r²SCAN+rVV10 run on CsAuPuTe3 (P2_1/m) finished: magnitude of e²qQ/h at the Au site = 105 MHz, Au NQR frequency ν_NQR (highest line) = 57.6 MHz
r²SCAN run on TiIrIn (C2/m) finished: magnitude of e²qQ/h at the Ir site = 604 MHz, Ir NQR frequency ν_NQR (highest line) = 304 MHz
r²SCAN run on Y4MgIr (F-43m) finished: magnitude of e²qQ/h at the Ir site = 574 MHz, Ir NQR frequency ν_NQR (highest line) = 287 MHz
r²SCAN+rVV10 run on Rb2IrBr2Cl4 (I4/mmm) finished: magnitude of e²qQ/h at the Ir site = 337 MHz, Ir NQR frequency ν_NQR (highest line) = 168 MHz
r²SCAN run on SrIrInSn (R3m) finished: magnitude of e²qQ/h at the Ir site = 362 MHz, Ir NQR frequency ν_NQR (highest line) = 181 MHz
r²SCAN run on HfAuZn11 (C2/m) finished: magnitude of e²qQ/h at the Au site = 105 MHz, Au NQR frequency ν_NQR (highest line) = 57.2 MHz
r²SCAN+rVV10 run on Bi2IrSe4Cl (C2/m) finished: magnitude of e²qQ/h at the Ir site = 174 MHz, Ir NQR frequency ν_NQR (highest line) = 94.4 MHz
r²SCAN run on Pd2Au (Immm) finished: magnitude of e²qQ/h at the Au site = 15.0 MHz, Au NQR frequency ν_NQR (highest line) = 8.21 MHz
r²SCAN run on NiIr2Ge3 (R-3c) finished: magnitude of e²qQ/h at the Ir site = 475 MHz, Ir NQR frequency ν_NQR (highest line) = 237 MHz
r²SCAN run on Ba2NiAu (Amm2) finished: magnitude of e²qQ/h at the Au site = 270 MHz, Au NQR frequency ν_NQR (highest line) = 152 MHz
r²SCAN run on NaHgIn (P-6m2) finished: magnitude of e²qQ/h at the Hg site = 321 MHz, Hg NQR frequency ν_NQR (highest line) = 161 MHz
r²SCAN run on LaAu3Al7 (R-3c) finished: magnitude of e²qQ/h at the Au site = 92.5 MHz, Au NQR frequency ν_NQR (highest line) = 49.4 MHz
r²SCAN+rVV10 run on MgHgSe2 (C2/m) finished: magnitude of e²qQ/h at the Hg site = 568 MHz, Hg NQR frequency ν_NQR (highest line) = 285 MHz
r²SCAN+rVV10 run on NiAuBi4 (C2/c) finished: magnitude of e²qQ/h at the Au site = 149 MHz, Au NQR frequency ν_NQR (highest line) = 76.3 MHz
r²SCAN run on Sr2IrIn3 (P6_3/mmc) finished: magnitude of e²qQ/h at the Ir site = 73.0 MHz, Ir NQR frequency ν_NQR (highest line) = 36.5 MHz
r²SCAN run on Mn2Ir6B (Fm-3m) finished: magnitude of e²qQ/h at the Ir site = 262 MHz, Ir NQR frequency ν_NQR (highest line) = 131 MHz
r²SCAN run on Nb2OsB2 (P4/mnc) finished: magnitude of e²qQ/h at the Os site = 76.8 MHz, Os NQR frequency ν_NQR (highest line) = 38.4 MHz, B-site field-gradient asymmetry parameter = 0.14
r²SCAN+rVV10 run on KAuZrTe2Se (P2_1/m) finished: magnitude of e²qQ/h at the Au site = 58.0 MHz, Au NQR frequency ν_NQR (highest line) = 29.0 MHz
r²SCAN+U+rVV10 run on KHgCrCl6 (P-31c) finished: magnitude of e²qQ/h at the Hg site = 58.8 MHz, Hg NQR frequency ν_NQR (highest line) = 29.4 MHz, Vzz at the Cr nucleus = -0.025 ×10²¹ V/m², Cr-site field-gradient asymmetry parameter = 0.33, magnitude of e²qQ/h at the Cr site = 0.091 MHz, Cr NQR frequency ν_NQR (highest line) = 0.046 MHz
r²SCAN run on TaIr2Pd (P4/mmm) finished: magnitude of e²qQ/h at the Ir site = 187 MHz, Ir NQR frequency ν_NQR (highest line) = 93.4 MHz
r²SCAN run on Cu3Au3Ga (P63/m) finished: magnitude of e²qQ/h at the Au site = 51.8 MHz, Au NQR frequency ν_NQR (highest line) = 28.8 MHz
r²SCAN run on LaAu2Sn (P6_3/mmc) finished: magnitude of e²qQ/h at the Au site = 10.0 MHz, Au NQR frequency ν_NQR (highest line) = 5.01 MHz
r²SCAN run on Li2AuSn2 (I4_1/amd) finished: magnitude of e²qQ/h at the Au site = 7.11 MHz, Au NQR frequency ν_NQR (highest line) = 3.56 MHz
r²SCAN run on Sr3Ir4Zn4 (I-43m) finished: magnitude of e²qQ/h at the Ir site = 474 MHz, Ir NQR frequency ν_NQR (highest line) = 237 MHz
r²SCAN run on Rb3NaIr2O9 (P6_3/mmc) finished: magnitude of e²qQ/h at the Ir site = 91.9 MHz, Ir NQR frequency ν_NQR (highest line) = 46.0 MHz
r²SCAN+rVV10 run on KHg2GaBr4 (Fddd) finished: magnitude of e²qQ/h at the Hg site = 27.6 MHz, Hg NQR frequency ν_NQR (highest line) = 14.0 MHz
r²SCAN run on NaCeAu2P2 (P-3m1) finished: magnitude of e²qQ/h at the Au site = 675 MHz, Au NQR frequency ν_NQR (highest line) = 337 MHz
r²SCAN run on CaIr2Al3 (Cmcm) finished: magnitude of e²qQ/h at the Ir site = 606 MHz, Ir NQR frequency ν_NQR (highest line) = 303 MHz
r²SCAN run on LaAuGa (Pnma) finished: magnitude of e²qQ/h at the Au site = 313 MHz, Au NQR frequency ν_NQR (highest line) = 158 MHz
r²SCAN run on BaIr2B2 (I4/mmm) finished: magnitude of e²qQ/h at the Ir site = 663 MHz, Ir NQR frequency ν_NQR (highest line) = 331 MHz
r²SCAN run on Na6PdAu2 (R-3m) finished: magnitude of e²qQ/h at the Au site = 283 MHz, Au NQR frequency ν_NQR (highest line) = 142 MHz
r²SCAN run on MgAu6Zn12 (R-3) finished: magnitude of e²qQ/h at the Au site = 160 MHz, Au NQR frequency ν_NQR (highest line) = 84.8 MHz